Computed values

* the gas-phase reaction In(NEt2)3 + H2O → In(NEt2)2(OH) + HNEt2: CCSD(T)//PBE0-D3(BJ) (remark: not checked against measurements) ΔH(298 K) of reaction -20.8 kJ mol⁻¹
* gas-phase ligand-exchange reaction HfF₄ + AlCl₃ → HfClF₃ + AlCl₂F: r2SCAN-D4//ωB97X-D3(BJ) (remark: not checked against measurements) molar reaction enthalpy ΔrH at T = 298 K -2.4 kJ mol⁻¹
* insertion NiCl₂(g) + SiH₂(g) → Ni(SiH₂Cl)Cl(g): PW6B95-D3(BJ)//ωB97X-D3(BJ) (remark: the same calculation in ωB97M-V missed its lab check on transition metals' reaction enthalpies; a species has a lower, rearranged form; the bond is only partly broken in the product) molar reaction enthalpy ΔrH at T = 298 K -226.5 kJ mol⁻¹
* the gas-phase reaction Ti(N(CH3)2)4 + Si(OH)(NH2)3 → Ti(OSi(NH2)3)(N(CH3)2)3 + HN(CH3)2, second reactant: a molecular model of a silanol on nitride; surface modeled: silicon nitride: r2SCAN-D4//ωB97X-D3(BJ) (remark: not checked against measurements) molar reaction enthalpy ΔrH at T = 298 K -83.1 kJ mol⁻¹
* gas-phase reaction NiCl2 + H2 → NiHCl + HCl: PBE0-D3(BJ) (remark: not checked against measurements) ΔH(298 K) of reaction 135.6 kJ mol⁻¹, ΔS(298 K, 1 bar) for the reaction 40 J/(mol K)
* the gas-phase reaction CrO2(NMe2)2 → CrO2H(NMe2) + MeN=CH2: ωB97M-V//PBE0-D3(BJ) (remark: not checked against measurements) ΔH(298 K) of reaction 128.2 kJ mol⁻¹, ΔrG (298 K, 1 bar) 76 kJ mol⁻¹, ΔrG (500 K, 1 bar) 38 kJ mol⁻¹, ΔrG (700 K, 1 bar) 1 kJ mol⁻¹
* gas-phase reaction SiH3Et → SiH2 + C2H6: PBE0-D3(BJ) ΔH(298 K) of reaction 232.0 kJ mol⁻¹, ΔS(298 K, 1 bar) for the reaction 137 J/(mol K)
* gas-phase oxidative addition Rh(EtCp)(CO) + HCl → RhH(EtCp)Cl(CO): PW6B95-D3(BJ)//ωB97X-D3(BJ) (remark: the same calculation in ωB97M-V missed its lab check on transition metals' reaction enthalpies) molar reaction enthalpy ΔrH at T = 298 K -158.6 kJ mol⁻¹
* gas-phase ligand-exchange reaction Al(CH₃)₂Cl + Si₂H₆ → AlH(CH₃)₂ + SiH₃SiH₂Cl: PBE0-D3(BJ)//ωB97X-D3(BJ) (remark: not checked against measurements) molar reaction enthalpy ΔrH at T = 298 K 86.9 kJ mol⁻¹
* the gas-phase reaction CH3CH2SH + Si(O)(OSiH3)2 → Si(OH)(OSiH3)2(SCH2CH3), second reactant: a molecular model of a silanone, which is an Si=O; surface modeled: silica: ωB97M-V//ωB97X-D3(BJ) (remark: not checked against measurements) molar reaction enthalpy ΔrH at T = 298 K -245.2 kJ mol⁻¹, Gibbs free energy of reaction at 100 °C and 1 bar -176.6 kJ mol⁻¹, Gibbs free energy of reaction at 200 °C and 1 bar -157.8 kJ mol⁻¹, Gibbs free energy of reaction at 300 °C and 1 bar -139.1 kJ mol⁻¹, Gibbs free energy of reaction at 400 °C and 1 bar -120.5 kJ mol⁻¹
* gas-phase ligand-exchange reaction PtF₆ + AlH₃ → PtHF₅ + AlH₂F: ωB97M-V//ωB97X-D3(BJ) (remark: not checked against measurements; a species has a lower, rearranged form; strong spin-orbit coupling is left out) molar reaction enthalpy ΔrH at T = 298 K -298.1 kJ mol⁻¹, Gibbs free energy of reaction at 100 °C and 1 bar -318.1 kJ mol⁻¹, Gibbs free energy of reaction at 200 °C and 1 bar -323.3 kJ mol⁻¹, Gibbs free energy of reaction at 300 °C and 1 bar -328.4 kJ mol⁻¹, Gibbs free energy of reaction at 400 °C and 1 bar -333.5 kJ mol⁻¹
* the gas-phase reaction RuCl3 + NH3 → RuCl2(NH2) + HCl: r2SCAN-D4//PBE0-D3(BJ) (remark: not checked against measurements; a ground state's spin is unsure) ΔH(298 K) of reaction 47.5 kJ mol⁻¹
* the gas-phase reaction Ru(CH3)Cp(CO)2 → Ru(CH3)Cp(CO) + CO: rev-vdW-DF2//PBE0-D3(BJ) (remark: the same calculation in ωB97M-V missed its lab check) enthalpy change for the reaction at 298 K 224.9 kJ mol⁻¹
* insertion IrCl(CO)₃(g) + SiH₂(g) → Ir(SiH₂Cl)(CO)₃(g): PW6B95-D3(BJ)//ωB97X-D3(BJ) (remark: the same calculation in ωB97M-V missed its lab check on transition metals' reaction enthalpies) molar reaction enthalpy ΔrH at T = 298 K -291.1 kJ mol⁻¹
* the gas-phase reaction NbI4 → NbI3 + I: ωB97M(2)//PBE0-D3(BJ) (remark: not checked against measurements) enthalpy change for the reaction at 298 K 279.0 kJ mol⁻¹
* gas-phase reaction Nb(OEt)5 + SiH4 → NbH(OEt)4 + SiH3(OEt): PBE0-D3(BJ) (remark: not checked against measurements) ΔH(298 K) of reaction 39.8 kJ mol⁻¹, ΔS(298 K, 1 bar) for the reaction 40 J/(mol K)
* gas-phase abstraction from GeCl₂ by CH₃ to form GeCl and CH₃Cl: PBE0-D3(BJ)//ωB97X-D3(BJ) molar reaction enthalpy ΔrH at T = 298 K 54.9 kJ mol⁻¹
* gas-phase oxidative addition Ir(EtCp) + NH3 → IrH(EtCp)(NH2): PBE0-D3(BJ)//ωB97X-D3(BJ) (remark: the same calculation in ωB97M-V missed its lab check on transition metals' reaction enthalpies; strong spin-orbit coupling is left out) molar reaction enthalpy ΔrH at T = 298 K -298.0 kJ mol⁻¹
* gas-phase reaction HF + Si(OSiH3)3 → H + SiF(OSiH3)3, second reactant: a molecular model of an E′ centre, which is a threefold Si with an unpaired electron; surface modeled: silica: PBE0-D3(BJ)//ωB97X-D3(BJ) (remark: not checked against measurements) molar reaction enthalpy ΔrH at T = 298 K -114.0 kJ mol⁻¹
* the gas-phase ligand exchange SiCl4 + Zn(C2H5)2 → SiCl3CH2CH3 + Zn(C2H5)Cl: PW6B95-D3(BJ)//ωB97X-D3(BJ) (remark: not checked against measurements) molar reaction enthalpy ΔrH at T = 298 K -103.4 kJ mol⁻¹
* gas-phase reaction Cu(hfac)2 → Cu(hfac) + hfac, hfac: hexafluoroacetylacetonate: PBE0-D3(BJ) (remark: not checked against measurements) enthalpy change for the reaction at 298 K 319.4 kJ mol⁻¹, reaction entropy change, ΔSr, at 298 K and 1 bar 221 J/(mol K)
* gas-phase reaction Si(CH3)3(N(CH3)2) + Si(NH2)4 → Si(CH3)3(NH2) + Si(NH2)3(N(CH3)2), second reactant: a molecular model of an amino group; surface modeled: silicon nitride: ωB97M-V//ωB97X-D3(BJ) (remark: not checked against measurements) molar reaction enthalpy ΔrH at T = 298 K 2.8 kJ mol⁻¹, Gibbs free energy of reaction at 100 °C and 1 bar -2.9 kJ mol⁻¹, Gibbs free energy of reaction at 200 °C and 1 bar -4.5 kJ mol⁻¹, Gibbs free energy of reaction at 300 °C and 1 bar -6.0 kJ mol⁻¹, Gibbs free energy of reaction at 400 °C and 1 bar -7.6 kJ mol⁻¹
* gas-phase reaction Si(CH3)3(N(CH3)2) + SiH(OSiH3)3 → SiH(CH3)3 + Si(OSiH3)3(N(CH3)2), second reactant: a molecular model of a hydride; surface modeled: silica: PBE0-D3(BJ)//ωB97X-D3(BJ) (remark: not checked against measurements) molar reaction enthalpy ΔrH at T = 298 K -21.6 kJ mol⁻¹
* gas-phase reaction Ca(NEt2)2 → Ca(NHEt)(NEt2) + C2H4: ωB97M-V//PBE0-D3(BJ) (remark: not checked against measurements) ΔH(298 K) of reaction 84.7 kJ mol⁻¹, ΔrG (298 K, 1 bar) 34 kJ mol⁻¹, ΔrG (500 K, 1 bar) -1 kJ mol⁻¹, ΔrG (700 K, 1 bar) -36 kJ mol⁻¹
* protonolysis reaction SiBr₄(g) + HCOOH(g) → SiBr₃OCHO(g) + HBr(g): PW6B95-D3(BJ)//ωB97X-D3(BJ) molar reaction enthalpy ΔrH at T = 298 K 2.1 kJ mol⁻¹
* formation of CoHCl₃ from CoCl₂ and HCl by gas-phase oxidative addition: PW6B95-D3(BJ)//ωB97X-D3(BJ) (remark: the same calculation in ωB97M-V missed its lab check on transition metals' reaction enthalpies; spin-contaminated; a species has a lower, rearranged form) molar reaction enthalpy ΔrH at T = 298 K 203.9 kJ mol⁻¹
* gas-phase reaction ZrCl4 → ZrCl3 + Cl: rev-vdW-DF2//PBE0-D3(BJ) (remark: not checked against measurements) enthalpy change for the reaction at 298 K 484.8 kJ mol⁻¹
* gas-phase reaction Ta(NEtMe)5 → Ta(NHMe)(NEtMe)4 + C2H4: r2SCAN-D4//PBE0-D3(BJ) (remark: not checked against measurements) ΔH(298 K) of reaction 72.9 kJ mol⁻¹
* insertion Al(CH₃)₂Cl(g) + SiH₂(g) → Al(SiH₂CH₃)(CH₃)Cl(g): ωB97M-V//ωB97X-D3(BJ) molar reaction enthalpy ΔrH at T = 298 K -208.3 kJ mol⁻¹, Gibbs free energy of reaction at 100 °C and 1 bar -152.9 kJ mol⁻¹, Gibbs free energy of reaction at 200 °C and 1 bar -137.7 kJ mol⁻¹, Gibbs free energy of reaction at 300 °C and 1 bar -122.5 kJ mol⁻¹, Gibbs free energy of reaction at 400 °C and 1 bar -107.4 kJ mol⁻¹
* the gas-phase oxidative addition IrCl(CO)3 + HCl → IrHCl2(CO)3: PW6B95-D3(BJ)//ωB97X-D3(BJ) (remark: the same calculation in ωB97M-V missed its lab check on transition metals' reaction enthalpies; the path may end in a higher isomer of the product) molar reaction enthalpy ΔrH at T = 298 K -11.3 kJ mol⁻¹
* the gas-phase ligand exchange Ni(CH2CHCH2)2 + Zn(C2H5)2 → Ni(CH2CHCH2)(C2H5) + Zn(CH2CHCH2)(C2H5): PBE0-D3(BJ)//ωB97X-D3(BJ) (remark: not checked against measurements) molar reaction enthalpy ΔrH at T = 298 K 90.3 kJ mol⁻¹
* gas-phase reaction Sn(hmds)2 + NH3 → Sn(NH2)(hmds) + SiMe3(NHSiMe3), hmds: bis(trimethylsilyl)amido: ωB97M(2)//PBE0-D3(BJ) (remark: not checked against measurements) ΔH(298 K) of reaction 3.4 kJ mol⁻¹